DFT results

compound  symmetry  theory  result
RaGdCuS3  Cmcm  r2SCAN  energy above hull 0.0 meV/atom; cohesive energy 4.96 eV/atom; density 6.17 g/cm³; formation energy with spin-orbit coupling -1.921 eV/atom
Sc8Ge3SiTe4  R-3m  r2SCAN  permittivity at 633 nm (ε1) 4.7; permittivity at 633 nm (ε2) 14
Na3CrH6  R-3  r2SCAN  theoretical band gap 3.10 eV
Sc6Ga2CN  Fm-3m  r2SCAN  permittivity at 633 nm (ε1) 14; permittivity at 633 nm (ε2) 23
V2OF5  P1  r2SCAN+U shifted to the HSE06 gap  refractive index at 589 nm (at 16° from a) 1.84; refractive index at 589 nm (at 44° from c) 1.86; refractive index at 589 nm (at 41° from b) 2.00
BaPtCl6  R-3m  r2SCAN+rVV10 shifted to the HSE06 gap  refractive index at long wavelengths 2.12; electronic permittivity 4.52; refractive index at 589 nm 2.25; birefringence at long wavelengths 0.120; birefringence at 589 nm 0.146; onset of direct absorption at 1 per μm 2.94 eV
Ca2Ni3ZnP4  P-4m2  r2SCAN  resistivity times mean free path along worst axis 42.1 ×10⁻¹⁶ Ω m²
Ni5AlSi2  Pbam  r2SCAN  colour CIELAB (L*) 79; colour CIELAB (a*) -3; colour CIELAB (b*) 12; colour CIELAB (C*) 13
Y2CuAu4Al3  P-4m2  r2SCAN  electrons per atom (filled shells, Y 4d) 2.0; band centre from the Fermi level (filled shells, Y 4d) -2.32 eV; electrons per atom (filled shells, Cu 3d) 9.7; band centre from the Fermi level (filled shells, Cu 3d) -2.56 eV; electrons per atom (filled shells, Au 5d) 9.6; band centre from the Fermi level (filled shells, Au 5d) -5.49 eV
Li4As2O7  P-1  r2SCAN  elastic constant (C44) 29.7 GPa; elastic constant (C55) 35.6 GPa; elastic constant (C66) 26.8 GPa; elastic constant (C14) 1.2 GPa; elastic constant (C15) -3.5 GPa; elastic constant (C16) -8.0 GPa
Ce3Pt3InSn2  Amm2  r2SCAN  states at the Fermi level 0.79 per eV per atom
BaCdIn2Cl6  R-3  r2SCAN+rVV10 shifted to the HSE06 gap  onset of direct absorption at 1 per μm 4.12 eV; theoretical onset above band gap 0.25 eV; onset of direct absorption at 10 per μm 4.28 eV; direct absorption at 589 nm 0.00 per μm; efficiency of an ideal solar cell 0.5 μm thick by direct absorption 0.0 %